rev-vdW-DF2 run on B3N (Cmmm, orthorhombic) finished: volume per atom = 14.9 A^3/atom
hybrid DFT (HSE06) run on LiCu3 (Pm-3m, cubic) finished: modulus of rigidity (Hill average) = 34.47 GPa, E_VRH = 90.94 GPa, elastic constant C11 = 107.5 GPa, elastic constant C12 = 71.82 GPa, elastic constant C44 = 53.47 GPa, Hill-averaged Poisson ratio = 0.319
DFT (LDA) run on BaZnCdGa2 (Imm2, orthorhombic) finished: volume per atom = 21.9 A^3/atom
hybrid DFT (HSE06) run on MnFeSn (Pnma) finished: volume per atom = 17.1 A^3/atom
GW (G₀W₀@HSE06) run on bismite (Bi2O3), +2% uniaxial strain parallel to [100] finished: calculated band gap Eg = 3.38 eV; vs lab value: unstrained Bi2O3 (P21/c): band gap = 2.8 eV (approximate)
TPSS run on Pb7SiC4 (P3m1, trigonal), pressurized to 8 GPa finished: density of states within about 0.4 eV of the Fermi energy = 0.325 states/eV per atom
optB86b-vdW run on PtAg3 (Pm-3m, cubic) finished: volume per atom = 16.5 A^3/atom
SG4 run on Ta5Zn3 (I4/mcm, tetragonal) (remark: doubtful: the average over energy may be far from the value at the Fermi level itself, and can even change the other way) finished: density of states within about 0.4 eV of the Fermi energy = 0.766 states/eV per atom